r2SCAN gives a Cu atom occupying a Si lattice site (CuSi) in Zn2SiO4 [I-42d, no. 122] (1 in every 4 substituted) a lattice parameter along the a axis of 7.037 Å, a c of 6.536 Å, a mean distance between the dopant and its 4 nearest neighbours of 1.826 Å and an atomic volume change ΔΩ/Ω_0 of 1.716 %. r2SCAN+D3(BJ)+SOC gives La4Y4BiSb3 [I4mm] a calculated bandgap energy of 0.00 eV. HSE06+D3(BJ) gives a P atom occupying a Se lattice site (PSe) (site 1 of 2) in NbSe2Br2 [C2/m, no. 12] (1 in every 20 substituted) (remark: doubtful: it includes the strain energy of another functional's geometry) a substitution energy E_sub of 0.87 eV. PET-OMat-S (machine-learned potential) predicts that CrPt5 [P4/mmm, no. 123] has a lowest zone-centre optic mode frequency (negative when imaginary) of 49.51 cm^-1. r2SCAN gives the (100) surface of Cs2MoOBr5 [I4mm] (7.5 Å film) a net spin moment of 0.11 μ_B/atom. r2SCAN+rVV10 gives WSTe [Cm, no. 8] a lattice parameter along the a axis of 27.91 Å, a unit-cell edge length b of 3.345 Å and a c of 5.770 Å. LDA gives a neutral Cl interstitial (Cl_i) in Na2ScAgCl6 [R3, no. 146] (cell size N_atoms = 30) a M_tot per cell of 1 μ_B and a highest spin moment of any atom of 0.289 μ_B. MS-B86bl gives BaSr3CaZn [I4/mmm] (remark: doubtful: it includes the strain energy of another functional's geometry) an E_f of -0.03 eV per atom. MACE-MPA-0 (machine-learned potential) predicts that Ti2CuAl3 [P3m1] has a modulus of rigidity (Hill average) of 33.78 GPa, an aggregate Young's modulus Y (VRH) of 90.52 GPa, an elastic stiffness c11 of 118.0 GPa, an elastic stiffness c12 of 80.89 GPa, an elastic stiffness c13 of 66.74 GPa and an elastic stiffness c33 of 197.0 GPa. PBEsol+DMFT predicts that Pt3Ni [I4/mmm, no. 139] has a max. long-lived d moment (PM state) of 0.356 μ_B, a largest instantaneous d-electron local moment of 1.052 μ_B and a quasiparticle mass enhancement of 1.368. r2SCAN gives the (11-20) surface of Hf4Sb2AsP [P-3m1, no. 164] (d_slab = 3.8 Å) a mean NN distance of 2.640 Å, a film thickness measured between the outermost atomic centers of 3.250 Å and a smallest interatomic separation of 2.519 Å. r2SCAN predicts that a Bi atom occupying a Sn lattice site (BiSn) (next to 3 Ni and 3 Pd) in PdAuNiSn2 [P3m1, no. 156] (1 in every 12 substituted) has a D(E) averaged from about 0.4 eV below to about 0.4 eV above E_F of 0.357 states/eV per atom. r2SCAN+rVV10 predicts that a nanosheet of WTe2 [P-6m2, no. 187] (1 ML) has an electron effective mass of 0.30 m_e. HISS predicts that the (010) surface of AlBN2 [Pc, no. 7] (d_slab = 5.6 Å) has a calculated E_g (direct) of 4.902 eV. PET-OMat-S (machine-learned potential) predicts that the (100) surface of NaNiO2 [Pmmn, no. 59] (d_slab = 4.2 Å) has a surface energy γ of 1.53 J/m^2. PBEsol predicts that Cr3Si [Pm-3n] has a D(E) averaged from about 0.4 eV below to about 0.4 eV above E_F of 0.680 states/eV per atom. HSE06 gives Nb12Pd3In [Pmmm, no. 47] a D(E) averaged from about 0.4 eV below to about 0.4 eV above E_F of 0.841 states/eV per atom. r2SCAN gives the (10-10) surface of AlGeO3 [P-31m] (16.8 Å film) a surface energy γ of 1.47 J/m^2. TPSSh predicts that Ga2Al2B2As5P [C2, no. 5] (remark: doubtful: it includes the strain energy of another functional's geometry) has an enthalpy of mixing ΔH_mix from the Imm2 end members GaAlBP3 and GaAlBAs3 of 9.463 meV per atom. HISS gives Pt substituting for Ru in BaRuIn3 [R-3m] (1 in 7) a D(E) averaged from about 0.4 eV below to about 0.4 eV above E_F of 0.442 states/eV per atom. HSEsol predicts that the (110) surface of ZnGa4Al5 [P2/m, no. 10] (d_slab = 8.1 Å) (remark: doubtful) has a D(E) averaged from about 0.2 eV below to about 0.2 eV above E_F of 0.341 states/eV per atom. r2SCAN+D3(BJ)-ATM predicts that a Cd atom occupying an In lattice site (CdIn) in ordered In0.2Al0.8P [I-4m2, no. 119] (1 in every 5 substituted) (remark: doubtful: it includes the strain energy of another functional's geometry) has a substitution energy E_sub of 1.38 eV. rev-vdW-DF2 gives a Zn atom occupying an Al lattice site (ZnAl) in ordered CaGa0.5Al0.5 [Cmcm, no. 63] (1 in every 8 substituted) (remark: doubtful: it includes the strain energy of another functional's geometry) a substitution energy E_sub of 0.14 eV. HSE06 predicts that a neutral Ba interstitial (Ba_i) in Ba2LaRuO6 [P-1, no. 2] (cell size N_atoms = 30) (remark: not the ground state) has a M_tot per cell of 7 μ_B. HSE06 predicts that a neutral Y vacancy in a sheet of YFBr2 (36-atom cell) has an electron affinity χ of 6.60 eV. r2SCAN gives the (110) surface of K3Sb2 [C2/c] (6.4 Å film) an ionization potential of 1.59 eV. HSE06 gives the (110) surface of CaV3O8 [C2/m, no. 12] (d_slab = 9.3 Å) an ionization potential of 6.65 eV. r2SCAN gives Ag2CdSiSSe3 [Cm, no. 8] a calculated maximum bandgap in the neighbourhood of the Fermi energy of 0.889 eV and a calculated HOMO-LUMO gap of 0.889 eV. BLYP predicts that CuO [P42/mmc, no. 131] has a D(E) averaged from about 0.4 eV below to about 0.4 eV above E_F of 0.558 states/eV per atom. PBEsol predicts that ZrCu2Zn [Fm-3m, no. 225] has an E_f of -0.24 eV per atom. SCAN+rVV10 gives a Li atom occupying a Zr lattice site (LiZr) in ZrS [P4/nmm, no. 129] (x_Li = 25%) a D(E) averaged from about 0.4 eV below to about 0.4 eV above E_F of 0.436 states/eV per atom. WC gives a neutral Se vacancy defect (VSe) (site 2 of 5) in Cd3Zn3SSe5 [P1, no. 1] (relative to the pure elements, supercell of 24 atoms) (remark: doubtful: it includes the strain energy of another functional's geometry) an E_form of 3.15 eV.